DFT results

r2SCAN+rVV10//rev-vdW-DF2 run on P* adlayer on a tetragonal MoSi₂(110) slab (Mo/Si termination), 1.25 nm² surface supercell (remark: not checked against measurements) finished: mean reaction energy per adsorbate for forming the adlayer from PH₃(g) and H₂(g), at 14.4 nm⁻² = -0.51 eV, mean reaction energy per adsorbate for forming the adlayer from PH₃(g) and H₂(g), at 15.2 nm⁻² = -0.44 eV